Calculated properties

Compound & Symmetry & System & Theory & Remark & Result \\
\hline
a-InGaZnO$_{4}$ (cooling rate 270 K/ps) & - & In atom (bonded to 5 O; 3.71 Å from the defect) at interstitial H (charge +1; as a hydroxyl; nearest metals Zn at 2.5 Å, Ga at 2.6 Å, In at 2.6 Å, Zn at 2.9 Å and In at 3.1 Å) & r2SCAN & such values missed their lab check, which had only other elements; a learned potential made the glass & quadrupole coupling constant C_Q of ¹¹⁵In 221 MHz; EFG asymmetry parameter η 0.62 \\
beta-trisilicon tetranitride & - & H in an interstitial position ($\mathrm{H_{i}}$), defects of charge -1 at 1×10²⁰ cm⁻³, 300 K, single-mode relaxation time approximation, no scattering by free electrons or holes & PBEsol (partly with r2SCAN force constants) + T-matrix and Boltzmann transport & the same calculation in r2SCAN missed its lab check on dopants that give free carriers; the defect's scattering is probably a little low; this method makes the pure crystal's conductivity far too high & vibrational frequency below which modes carry 50% of the phonon heat flux 4.0 THz; MFP at the 50% point of the phonon thermal conductivity accumulation function 260 nm \\
the bcc Mo(110) / 7.1 Si atoms per nm² / bcc Mo(110) junction & - & listed from the bottom up, close-packed rows parallel & r2SCAN & an idealized interface; a lower structure may exist & silicon net Bader charge per unit area -3.8 e/nm² \\
the reaction CH3CH* → CH2CH* + H* on Al-terminated θ-CuAl2(001) & - & - & optB88-vdW//rev-vdW-DF2 & the same calculation in rev-vdW-DF2 missed its lab check & activation energy from the adsorbed reactant 1.47 eV \\
polar orthorhombic (Pca2_1) HfO$_{2}$, Y on 3.12% of cation sites, Gd on 3.12% of cation sites, compensating O vacancies on 1.56% of O sites & - & no applied stress, Hf$_{30}$YGdO$_{63}$ quasirandom supercell (one configuration), homogeneous reversal via polar-spacer layer interchange & r2SCAN & not checked against measurements; another path to the same state is lower & ferroelectric switching barrier 68.0 meV per formula unit \\
slab model of the antipolar orthorhombic Pbca ZrO$_{2}$ (010) surface (free-standing, 6 cation layers) & - & Miller indices referred to a 10.1 × 5.3 × 5.1 Å cell, NH substituted for O, 2 per 51 Å² surface cell on each side & r2SCAN+rVV10 & not checked against measurements & mean d(M–N_4c) at the surface 2.20 angstrom; average q$_{Bader}$ of surface N bound to 4 cations -1.71 e; average metal–NH$_{2}$ bond length of surface μ_2-NH$_{2}$ 2.30 angstrom; mean net Bader charge of NH$_{2}$ bridging 2 cations at the surface -0.63 e; mean d(M–O_2c) at the surface 2.00 angstrom; average q$_{Bader}$ of surface O bound to 2 cations -1.25 e \\
dissociative electron attachment to gas-phase WH$_{6}$ yielding WH$_{5}$⁻ + H & - & - & CCSD(T)//ωB97X-D3(BJ) & not checked against measurements & thermochemical threshold at 0 K 1.36 eV \\
a-InGaO (In:Ga = 3:1) & - & In atom (bonded to 6 O; 2.72 Å from the defect) at interstitial H (charge +1; as a hydroxyl; nearest metals In at 2.5 Å, In at 2.7 Å, In at 2.7 Å, Ga at 2.8 Å and Ga at 2.9 Å) & r2SCAN & not checked against measurements; a learned potential made the glass; includes a lasting rearrangement of the glass; without the cell's charged background, about 0.2 eV higher per unit of positive charge; with the core hole its sign may differ & initial-state ΔBE(In 1s) vs. the In mean in the defect-free film -0.04 eV; In 1s binding energy shift without final-state effects, relative to the same atom in the absence of the defect 0.17 eV \\
Ru(C2H5)Cp(CO)2 adsorbed on Ru(0001) precovered with 5.0 C2H5 per nm² & - & periodic surface cell of 1.59 square nanometres & optB88-vdW//rev-vdW-DF2 & the search may have missed a lower arrangement of the layer; a rough estimate, and no saddle; the path's top lies elsewhere & barrier to passage of the molecule through the surface layer, measured from the gas phase 0.10 eV \\
bare Cu(111) versus β-Si$_{3}$N$_{4}$(0001) with 6.0 OH and 6.0 NH per nm² & - & initial uptake of HfI4 with no inhibitor, partial pressure of the precursor: 10 Pa & transition-state theory on r2SCAN+rVV10 (no better than guessing on published processes) & this method missed its lab check on sticking probabilities; first steps on ideal surfaces, not a film's selectivity; the limits are for a further step that takes 1 s or no time; the slab has a lower form; this approach missed its lab check on selectivity; uptake on Cu(111) may be too high; uptake on hydroxylated Si3N4 may be too low & lower limit of the base-10 logarithm of the rate of uptake on Cu(111) relative to that on hydroxylated Si$_{3}$N$_{4}$ at 150 °C 0.0; upper-bound estimate of the decadic logarithm of the uptake-rate ratio of Cu(111) to hydroxylated Si$_{3}$N$_{4}$ at 150 °C 5.7 \\
ordered In$_{0.125}$Al$_{0.875}$N & Cm & Hf on the In site ($\mathrm{Hf_{In}}$), ordered alloy & HSE06 & - & minimum Hf–N interatomic distance in charge state +1 2.02 angstrom; displacement of Hf from the lattice site in charge state +1 0.04 angstrom \\
a free-standing (100) film of 6 cation layers cut from brookite (Pbca) TiO2 & - & indexed on a 9.2 × 5.4 × 5.1 Å cell, with 4 H2O taken up on each face per 28 Å² cell & r2SCAN+rVV10 & not checked against measurements & effective coordination number in cation layer 1 from the surface, averaged over both faces 5.5; effective coordination number in cation layer 2 from the surface, averaged over both faces 5.9; effective coordination number in cation layer 3 from the surface, averaged over both faces 5.8 \\
beta-gallium sesquioxide & C2/m & Zn on the Ga site ($\mathrm{Zn_{Ga}}$), Ga tetrahedral site, q = -1, defect density 1e20 cm⁻³, without phonon–carrier scattering & r2SCAN + T-matrix and Boltzmann transport & this method missed its lab check on dopants that give free carriers; the defect's scattering is probably a little low & mean phonon-defect scattering rate at 1.5 THz (force-constant perturbation only) 0.39 ns⁻¹; mean phonon-defect scattering rate at 2 THz (force-constant perturbation only) 1.6 ns⁻¹; mean phonon-defect scattering rate at 3 THz (force-constant perturbation only) 11 ns⁻¹; mean phonon-defect scattering rate at 4 THz (force-constant perturbation only) 29 ns⁻¹; mean phonon-defect scattering rate at 6 THz (force-constant perturbation only) 50 ns⁻¹ \\
clean InN(11-20) & - & reaction Mg (adatom) + In (top layer) → Mg (top layer) + In (adatom) (an adatom's exchange into the top layer), 1.40 nm² cell & r2SCAN+rVV10 & - & ΔZPE‡ -0.02 eV; zero-point energy correction to the reaction energy 0.01 eV \\
hydrolytic cleavage of the Si–O bond in aqueous SiF$_{3}$-OH & - & 3 additional explicit water molecules, pure water, associative mechanism & ωB97M-V/SMD//B3LYP-D4 & this method missed its lab check; in ωB97M-V/SMD it lies below a neighboring minimum, so is no barrier from that side & free energy of the hydrogen-transfer transition state TS2 with respect to the isolated reactants at 25 °C 3.8 kJ mol⁻¹ \\
α-quartz silicon(IV) oxide & P3$_{2}$21 & O self-interstitial complexed with P on the Si site ($\mathrm{O_{i}}$–$\mathrm{P_{Si}}$), charge +1, C1 symmetry, local vibrational mode: the 2nd highest of 2, shared by the defect's P and O, in a phonon gap & RPBE at r2SCAN's lattice & its lab check passed, but had no case like this & vibrational frequency in the harmonic approximation 883 1/cm \\
pristine α-Al$_{2}$O$_{3}$(0001) & - & ordered monolayer of the carboxylic acid C12H24O2 (R-COOH → RCOO* + H*, R = undecyl, H* on a surface anion), surface density 3.41 molecules per nm², 2 in each cell & BEEF-vdW on rev-vdW-DF2 geometries & not checked against measurements & ΔE$_{rxn}$ per molecule (vs uncoated surface + gas, negative if favourable) -2.86 eV \\
[SbF$_{2}$(OH)(H$_{2}$O)$_{2}$]⁰(aq) & - & distorted square pyramidal, S = 0 & B3LYP-D4/C-PCM with no outer waters & - & length of the shortest Sb–F bond 2.014 angstrom; maximum Sb–F bond length 2.025 angstrom; antimony–hydroxide bond length 2.005 angstrom; min. Sb–water bond length 2.660 angstrom; maximum Sb–O distance to coordinated water 2.699 angstrom \\
gas-phase dissociative ionization e⁻ + 1,2,4,5-C6H2F4 → C6HF4 (SMILES Fc1[c]c(F)c(F)cc1F) + H⁺ + 2 e⁻ & - & parent molecule: 1,2,4,5-tetrafluorobenzene & PBE0-D3(BJ)//ωB97X-D3(BJ) & - & thermochemical threshold at 0 K 18.53 eV \\
an N dangling bond (backed by three Ga) near the interface of HfO2 on GaN(0001) & - & 1.3 Å into the GaN from interface 2, the N face, (000-1), of GaN against HfO2 & r2SCAN & one site in one model; a metastable level in HSE06; the defect moves or rebonds away from this site; the same calculation in HSE06 failed its lab check on Si and SiC & (+1/0) charge transition level above the VBM of GaN 0.75 eV \\
Si dangling bond (back-bonded to one Ge, one O and one Si) with added H near the interface between HfO$_{2}$/SiO$_{2}$ and Si$_{0.5}$Ge$_{0.5}$(001) strained to the Si lattice & - & depth 0.6 Å in Si$_{0.5}$Ge$_{0.5}$ from interface 1, upper Si$_{0.5}$Ge$_{0.5}$(001)/SiO$_{2}$ interface & HSE06 & one site in one model & total spin moment in charge state 0 0.00 Bohr magnetons \\
a-InZnO (In:Zn = 1:1) & - & O atom (bonded to 4 Zn; 3.35 Å from the defect) at an O vacancy holding one H (charge +1; as H on metal; the missing O was bonded to 3 In and 1 Zn; nearest metals Zn at 1.9 Å, In at 2.2 Å, In at 2.6 Å, In at 2.7 Å and Zn at 2.7 Å) & r2SCAN & such values missed their lab check; a learned potential made the glass; the sign means little, as η is near 1 & ¹⁷O NMR quadrupolar coupling parameter C_Q 2.31 MHz; EFG asymmetry parameter η 0.92 \\
carborundum & P6$_{3}$mc & Al_Si at the (4,4) quadruple Shockley stacking fault (4SSF) on (0001), 4H polytype, Zhdanov notation read towards the Si face, charge state -1 & r2SCAN (VASP) & not checked against measurements; uncertain by about 0.01 eV from the potential step across the fault & segregation energy (on the site nearest the fault plane, negative if bound, from the bulk's hexagonal site, from the side of the polar fault on which the guest's energy is lower) 0.131 eV \\
Rh(CH3C(O)CHC(CH2)O)(C2H4)2 adsorbed on Rh(111) precovered with 15.9 Si per nm² & - & periodic surface cell of 1.57 square nanometres & optB88-vdW//rev-vdW-DF2 & the same calculation in rev-vdW-DF2 missed its lab check on clean surfaces & formation energy w.r.t. Rh(s) + CH$_{4}$(g) + H$_{2}$O(g) + H$_{2}$(g) 7.95 eV \\